Computed values

| compound | system | functional | remark | result |
|---|---|---|---|---|
| amorphous InGaZnO4 cooled from the melt at 3 K/ps | Zn atom (bonded to 4 O; 2.42 Å from the defect) at interstitial H (charge +1; as a hydroxyl; nearest metals Zn at 2.4 Å, Zn at 2.5 Å, In at 2.6 Å, In at 2.8 Å and Ga at 3.3 Å) | r²SCAN | such values missed their lab check; a learned potential made the glass | ⁶⁷Zn NMR quadrupolar coupling parameter C_Q 22.5 MHz; quadrupolar asymmetry parameter ηQ 0.39 |
| amorphous In-Ga-Zn-O (In:Ga:Zn = 1:1:4) | Zn atom (bonded to 4 O at 1.93 to 2.00 Å), non-defective cell, melt-quench realization 1 | r²SCAN | such values missed their lab check; a learned potential made the glass | ⁶⁷Zn NMR quadrupolar coupling parameter C_Q 14.3 MHz; quadrupolar asymmetry parameter ηQ 0.59 |
| amorphous In-Ga-Zn-O (In:Ga:Zn = 2:1:2) | Zn atom (bonded to 4 O; 3.40 Å from the defect) at interstitial H (charge -1; as H on metal; nearest metals Zn at 1.7 Å, Zn at 1.7 Å, In at 2.7 Å, In at 3.2 Å and Zn at 3.4 Å) | LAK on r2SCAN geometries | such values missed their lab check; a learned potential made the glass; usually not the lowest form at this charge | ⁶⁷Zn NMR quadrupolar coupling parameter C_Q 25.2 MHz |
| amorphous In-Zn oxide (In:Zn = 1:3) | Zn atom (bonded to 4 O; 2.68 Å from the defect) at interstitial H (charge +1; as a hydroxyl; nearest metals Zn at 2.3 Å, In at 2.5 Å, Zn at 2.7 Å, Zn at 2.7 Å and Zn at 2.8 Å) | LAK on r2SCAN geometries | such values missed their lab check; a learned potential made the glass; includes a lasting rearrangement of the glass | ⁶⁷Zn NMR quadrupolar coupling parameter C_Q 46.6 MHz |